An In atom (bonded to 6 O; 3.64 Å from the defect) at interstitial H (charge -1; as H on metal; nearest metals Zn at 1.7 Å, In at 2.0 Å, Zn at 2.5 Å, In at 3.1 Å and In at 3.3 Å) in amorphous indium-zinc oxide (2:1 In:Zn) was studied in HSE06 on r²SCAN geometries (remark: such values missed their lab check, which had only other elements; a learned potential made the glass; usually not the lowest form at this charge; includes a lasting rearrangement of the glass), where its ¹¹⁵In quadrupole coupling C_Q (eQV_zz/h) equals -272 MHz.
InMe3 adsorbed on bare α-Al2O3(1-102) (coverage 0.82 per nm², intact) was studied in HSE06-D3//r²SCAN+rVV10 (remark: not checked against measurements), where its electronic adsorption energy ΔE_ads, exothermic negative equals -1.93 eV.
Within r2SCAN meta-GGA, GeTe [R3m, no. 160] (polar rhombohedral structure, in uniaxial strain normal to (11-20), lateral lattice held) is found to have a σ_true at 1.2% tensile strain of 1.08 GPa and a σ_true at 3% tensile strain of 2.50 GPa.
Within HSE06 hybrid DFT, a Ga–O defect pair (Ga(Si)–O(i)) in 4H-SiC (4H polytype, charge 0, spin 1/2, on the quasi-cubic site of Si, about Cs symmetry, nucleus: Si with 4 C at 1.81 to 1.88 Å, 1.81 Å from the atom with the most spin, mean of 2 alike) (remark: the isotropic part lacks core polarization) is found to have a ²⁹Si HFC Axx (principal value of smallest magnitude) of 31.1 MHz, a middle principal silicon-29 HFC value by magnitude of 32.2 MHz and a silicon-29 hyperfine interaction along the principal axis of strongest coupling of 34.3 MHz.
Within RPBE + harmonic transition-state theory on rescaled rev-vdW-DF2 geometries and vibrations, out-diffusion of H at the ε-TaN(10-11) surface terminated by N (the most weakly bound atom of an adsorbed layer of 9.5 H atoms/nm² (8 per cell), with the others left on the surface, from its most stable site 2.15 to 4.3 Å deep to that up to 2.15 Å deep, no tunneling) (remark: not checked against measurements) is found to have a base-10 logarithm of the rate constant in s⁻¹ at 200 °C of -8.4, a base-10 logarithm of the rate constant in s⁻¹ at 300 °C of -4.6 and a base-10 logarithm of the rate constant in s⁻¹ at 400 °C of -1.9.
A Zn atom (neighbours O at 1.98, 2.01, 2.09 and 2.28 Å; H at 1.74 Å; nearest metal Ga at 3.19 Å; 1.74 Å from the defect) at an O vacancy with one H 2.8 Å away (charge 0; as H on metal; the missing O was bonded to 1 In, 1 Ga and 2 Zn; the metals nearest to the vacant site are Ga at 2.0 Å, In at 2.0 Å, Zn at 2.2 Å, Zn at 2.5 Å and In at 3.6 Å) in amorphous In-Ga-Zn oxide (In:Ga:Zn = 3:2:1) was studied in LAK on r²SCAN geometries (remark: a learned potential made the glass; it may ionize in a larger cell; this form is never the stable one in HSE06), where its local s spin magnetization inside the PAW sphere equals -0.005 electrons, its l = 1 projected spin population in the atom's PAW augmentation sphere equals 0.000 electrons and its d-orbital spin population in the atom's PAW sphere equals 0.012 electrons.
Within r²SCAN ΔSCF on HSE06 geometries, an O atom (bonded to 1 H at 0.97 Å and 2 Hf at 2.24 to 2.31 Å; bonded to the added H; 0.3 Å into the amorphous HfO2 from the interface) at an O vacancy with added 2 H (charge +4; 0.5 Å into the amorphous InGaZn4O7 from the interface) in a stack of amorphous HfO2/amorphous InGaZn4O7 heterostructure (remark: atoms' shifts narrowly missed their lab check; one small model of the interface; includes a wider rearrangement of the stack; an unsure alignment; atoms move off their sites; the passivant doesn't stay bonded at the defect; the defect has rebonded away from its first site) is found to have a ΔEB(O 1s) relative to the same atom in the defect-free system of 2.20 eV.
An Au substitutional on Al in Al2SbAs [P-4m2, no. 115] (an ordered alloy) was studied in DD-RSH-CAM (remark: a charge may not be stable; a further charge may be stable), where its minimum stable charge q_min equals -2 e.